IBrCl2 [P-1, No. 2] was studied in r2SCAN+D3(BJ), where its hole conductivity effective mass (directional harmonic mean) equals 2.188 m_0.

Within DD-r2SCANH, PbZrO3 [R-3c, No. 167] is found to have a theoretical bandgap energy of 4.38 eV.

Within SevenNet-l3i5 (machine-learned potential), MnAl2Si [P63/mmc, No. 194] is found to have a B_0 of 108 GPa.

Within DFT (r2SCAN), Mg2Hg4SeS5 [Cm] is found to have an effective mass of electrons of 0.12 m_0.

ordered In0.5Al0.5P0.25Sb0.75 [P-4m2, No. 115] was studied in GAM (remark: without LO-TO splitting), where its highest optical phonon frequency at Γ equals 315 cm^-1.

Ti2PtNiCu2Al2 [P-4m2] was studied in DFT (LDA) (remark: doubtful: the average over energy may be far from the value at the Fermi level itself, and can even change the other way), where its N(E) within ~0.2 eV of E_F equals 0.466 states/eV per atom.

Within hybrid DFT (HSE06), Ca5VO6 [C2/m] (+1% uniaxial strain along [010]) (remark: not the ground state) is found to have a net magnetization of 0.25 μB/atom.

ordered Si0.3Ge0.7 [R3m, No. 160] (+2% biaxial strain parallel to (0001), zero out-of-plane strain) was studied in DFT-PBEsol, where its E_strained − E_unstrained equals 10.14 meV per atom and its average in-plane stress (tensile positive) equals 3.537 GPa.